self-diffusion along the (210)[001] Σ5 symmetric tilt grain boundary of fcc Au
functional: r²SCAN
remark: this method missed its lab check; may depend on the cell's width
Au self-interstitial E_m ∥ [001]: 0.27 eV
Au self-interstitial E_m ∥ [1-20]: 0.22 eV